crystal	system	method	remark	total energy relative to the ferroelectric orthorhombic (Pca2_1) film [meV per formula unit]
Gd-doped antipolar orthorhombic Pbca HfO₂ with 6.25% Gd on the cation sites and 1.56% charge-compensating O vacancies on the O sites	εxx = εyy = +1% referred to the polar phase's (111) plane, this phase's own lowest-energy orientation, one SQS realization, Hf₃₀Gd₂O₆₃	r2SCAN	not checked against measurements	-11.6
Pbcn-phase Hf₀.₅Zr₀.₅O₂ with Y and Ta substituting 6.25% and 6.25% of the cations, respectively	εxx = εyy = 0% referred to the polar phase's (001) plane, this phase's own lowest-energy orientation, one SQS realization, Hf₁₄Zr₁₄Y₂Ta₂O₆₄	HSE06 on r2SCAN+rVV10 geometries	not checked against measurements	25.5
La-doped monoclinic HfO₂ (P21/c) with La on 6.25% of cation sites and charge-compensating vacancies on 1.56% of O sites	εxx = εyy = +2% referred to the polar phase's (111) plane, this phase's own lowest-energy orientation, one SQS realization, Hf₃₀La₂O₆₃	LDA	not checked against measurements	-5.7
Al-doped monoclinic HfO₂ (P21/c) with Al on 12.5% of cation sites and charge-compensating vacancies on 3.12% of O sites	εxx = εyy = -2% referred to the polar phase's (001) plane, this phase's own lowest-energy orientation, one SQS realization, Hf₂₈Al₄O₆₂	r2SCAN+rVV10	not checked against measurements; a more distorted form of the stress-free polar phase is lower	-69.5
tetragonal (P42/nmc) ZrO₂:Nd with Nd at a cation-site fraction of 6.25% and compensating V_O at an O-site fraction of 1.56%	εxx = εyy = +2% referred to the polar phase's (111) plane, this phase's own lowest-energy orientation, one SQS realization, Zr₃₀Nd₂O₆₃	r2SCAN	the same calculation in r2SCAN+rVV10 missed its lab check; the tetragonal cell is distorted, and is tetragonal only on average	-11.5
tetragonal (P42/nmc) HfO₂:Mg with Mg at a cation-site fraction of 6.25% and compensating V_O at an O-site fraction of 3.12%	εxx = εyy = -2% referred to the polar phase's (111) plane, this phase's own lowest-energy orientation, one SQS realization, Hf₃₀Mg₂O₆₂	r2SCAN	the same calculation in r2SCAN+rVV10 missed its lab check; the tetragonal cell is distorted, and is tetragonal only on average	-4.4
tetragonal (P42/nmc) Hf0.5Zr0.5O2 with Ca on 6.25% of the cation sites and compensating vacancies on 3.12% of the O sites	clamped to the polar phase's (111) plane at +2% biaxial strain, in its own lowest orientation, one quasi-random Hf15Zr15Ca2O62 cell	HSE06 on r2SCAN+rVV10 geometries	the same calculation in r2SCAN+rVV10 missed its lab check; the tetragonal cell is distorted, and is tetragonal only on average	-24.2
antipolar orthorhombic (Pbca) Hf0.5Zr0.5O2 with Ba on 3.12% of the cation sites and compensating vacancies on 1.56% of the O sites	clamped to the polar phase's (001) plane at -3% biaxial strain, in its own lowest orientation, one quasi-random Zr16Hf15BaO63 cell	PBEsol	not checked against measurements	-82.5
vacancy-compensated La-doped Pca2₁ ZrO₂, La on 12.5% of cation sites and vacancies on 3.12% of O sites	εxx = εyy = +2% referred to the polar phase's (001) plane, this phase's own lowest-energy orientation, one SQS realization, Zr₂₈La₄O₆₂	r2SCAN+rVV10	not checked against measurements; the polar phase is strongly distorted; the best-oriented polar phase is strongly distorted	-16.0
antipolar orthorhombic (Pbca) HfO2 with Y on 6.25% of the cation sites and compensating vacancies on 1.56% of the O sites	clamped to the polar phase's (111) plane at 0% biaxial strain, in its own lowest orientation, one quasi-random Hf30Y2O63 cell	LDA	not checked against measurements	-9.9
polar orthorhombic (Pca21) HfO2 with Sr on 3.12% of the cation sites and compensating vacancies on 1.56% of the O sites	clamped to the polar phase's (001) plane at +2% biaxial strain, in its own lowest orientation, one quasi-random Hf31SrO63 cell	PBEsol	not checked against measurements	-14.8
polar orthorhombic (Pca21) HfO2 with Be on 3.12% of the cation sites and compensating vacancies on 1.56% of the O sites	clamped to the polar phase's (001) plane at 0% biaxial strain, in its own lowest orientation, one quasi-random Hf31BeO63 cell	r2SCAN+rVV10	not checked against measurements	-0.1
antipolar Pbca phase of ZrO₂ with 6.25% Sn substitution on the cation sublattice	εxx = εyy = 0% referred to the polar phase's (001) plane, this phase's own lowest-energy orientation, one SQS realization, Zr₃₀Sn₂O₆₄	LDA	not checked against measurements	-12.1
monoclinic (P21/c) HfO2 with La on 12.5% of the cation sites and compensating vacancies on 3.12% of the O sites	clamped to the polar phase's (001) plane at 0% biaxial strain, in its own lowest orientation, one quasi-random Hf28La4O62 cell	HSE06 on r2SCAN+rVV10 geometries	not checked against measurements	-17.8
tetragonal (P42/nmc) Hf0.5Zr0.5O2 with Y on 12.5% of the cation sites and compensating vacancies on 3.12% of the O sites	clamped to the polar phase's (001) plane at -2% biaxial strain, in its own lowest orientation, one quasi-random Hf14Zr14Y4O62 cell	r2SCAN	the same calculation in r2SCAN+rVV10 missed its lab check	-17.5
orthorhombic Pca2₁ ZrO₂	εxx = εyy = -2% referred to the polar phase's (101) plane, this phase's own lowest-energy orientation	HSE06 on r2SCAN+rVV10 geometries	not checked against measurements	0.0
antipolar orthorhombic (Pbca) HfO2 with Gd on 12.5% of the cation sites and compensating vacancies on 3.12% of the O sites	clamped to the polar phase's (111) plane at -2% biaxial strain, in its own lowest orientation, one quasi-random Hf28Gd4O62 cell	r2SCAN	not checked against measurements	4.1
antipolar orthorhombic (Pbca) Hf0.5Zr0.5O2 with Sc on 12.5% of the cation sites and compensating vacancies on 3.12% of the O sites	clamped to the polar phase's (001) plane at +2% biaxial strain, in its own lowest orientation, one quasi-random Hf14Zr14Sc4O62 cell	PBEsol	not checked against measurements	-14.7
non-polar orthorhombic (Pbcn) HfO2 with Ti on 6.25% of the cation sites	clamped to the polar phase's (001) plane at 0% biaxial strain, in its own lowest orientation, one quasi-random Hf30Ti2O64 cell	r2SCAN	not checked against measurements	24.5
P21/c ZrO₂ with 12.5% of the cations replaced by Ti	εxx = εyy = 0% referred to the polar phase's (111) plane, this phase's own lowest-energy orientation, one SQS realization, Zr₂₈Ti₄O₆₄	r2SCAN+rVV10	not checked against measurements; the monoclinic phase is strongly distorted	21.1
vacancy-compensated La-doped Pca2₁ ZrO₂, La on 6.25% of cation sites and vacancies on 1.56% of O sites	εxx = εyy = -2% referred to the polar phase's (111) plane, this phase's own lowest-energy orientation, one SQS realization, Zr₃₀La₂O₆₃	r2SCAN+rVV10	not checked against measurements	-0.7
tetragonal ZrO₂ in P42/nmc with non-compensating O vacancies at 1.56% of the O sites	sharing the in-plane lattice of the polar phase's (001) film at 0% biaxial strain, in the orientation where its own energy is lowest, Zr₃₂O₆₃ computational cell	r2SCAN+rVV10	this method missed its lab check	30.2
Pbcn-phase HfO₂ with Sn substituting 6.25% of the cations	εxx = εyy = +2% referred to the polar phase's (111) plane, this phase's own lowest-energy orientation, one SQS realization, Hf₃₀Sn₂O₆₄	r2SCAN	not checked against measurements	0.9
polar orthorhombic (Pca21) HfO2 with Nd on 6.25% of the cation sites and compensating vacancies on 1.56% of the O sites	clamped to the polar phase's (001) plane at -2% biaxial strain, in its own lowest orientation, one quasi-random Hf30Nd2O63 cell	LDA	not checked against measurements	-24.1